InAl3O6 (R3), Zr substituting for Al (site 1 of 3), 1 in 12
functional: RPBE
remark: doubtful
net spin magnetic moment per cell: 0.363 μB
largest on-site spin moment: 0.035 μB

thallium(I) fluoride-I, 2D sheet, 2 ML
functional: rev-vdW-DF2
avg. NN distance r<sub>NN</sub>: 2.468 Å
distance between the outermost atomic planes: 9.381 Å
average spacing between adjacent layers: 6.216 Å